Computed values

- orthorhombic RbCuZrSe₂S (Cmcm): r2SCAN meta-GGA V_zz(Rb) 3.90 ×10²¹ V/m², η_Q(Rb) 0.36, magnitude of C_Q(Rb) 12.6 MHz, highest Rb NQR frequency 6.43 MHz, V_zz(Cu) 2.04 ×10²¹ V/m², η_Q(Cu) 0.72
- tetragonal HfTiFeRu (P4mm): r2SCAN meta-GGA V_zz(Ti) -0.02 ×10²¹ V/m², V_zz(Fe) -0.16 ×10²¹ V/m², η_Q(Fe) 0.00, V_zz(Ru) 1.04 ×10²¹ V/m², η_Q(Ru) 0.00, magnitude of C_Q(Ru) 11.5 MHz